DFT results

compound, space group, system, theory, remark, result
Sc3Sb2Se, Immm, uniaxial [100] strain of -3.6%, DFT (r2SCAN), -, "density of states within about 0.2 eV of the Fermi level 0.361 states/eV per atom; energy relative to the unstrained cell 9.823 meV/atom; uniaxial stress, positive in tension -3.711 GPa"
zinc-blende SiGe, -, uniaxial [110] strain of +1%, rSCAN, -, volume 22 Å³/atom
CdSr2O3, P-3m1, -, hybrid DFT (HSE06), -, calculated band gap 3.4 eV
PtVSSe3, Pm, -, PBEsol+DMFT, -, largest lasting moment of a d shell in the paramagnet 1.070 μB; largest instantaneous moment of a d shell 1.973 μB
LaMnAs, P4/nmm, -, HSE06+D3(BJ), -, net magnetic moment 1.1 μB/atom
GaZn2Ir4Mg, P4/mmm, -, hybrid DFT (HSE06), without LO-TO splitting, highest zone-center phonon frequency 351 cm-1
PbIn2BaCl6, R3, constrained to the SrIn2PbCl6 lattice, hybrid DFT (HSE06), without LO-TO splitting, highest zone-center phonon frequency 230 cm-1
HgMgSe2, P3m1, -, DFT (r2SCAN), -, volume 28 Å³/atom
W4V2CN5, P3m1, -, SCAN, -, density of states within about 0.4 eV of the Fermi level 0.526 states/eV per atom
YLaRbKTe4, P2/m, -, DFT (PBEsol), -, bulk modulus 28 GPa
PbGe3Si2N8, R-3m, -, PET-OMat-S (machine-learned potential), -, volume 11 Å³/atom
Cd2STe, Pmn21, at 1 GPa, hybrid DFT (HSE06), -, calculated band gap 1.2 eV